DFT results

| compound | space group | method | result |
|---|---|---|---|
| La5AsS4 | I4/mmm, no. 139 | r²SCAN+rVV10 | elongation of the equilibrium crystal shape 1; flatness of the minimum-surface-energy crystal shape 1.01; area-weighted mean surface energy from the Wulff construction 0.801 J m-2; formation energy at a particle size of 5 nm -2.149 eV per atom |
| IrWO6 | P21/c, no. 14 | r2SCAN meta-GGA | elongation of the equilibrium crystal shape 1; flatness of the minimum-surface-energy crystal shape 1.33; surface area fraction of the dominant form on the equilibrium crystal shape 44 %; area-weighted mean surface energy from the Wulff construction 0.706 J m-2; formation energy at a particle size of 5 nm -1.325 eV per atom; sphericity of the Wulff shape 0.87 |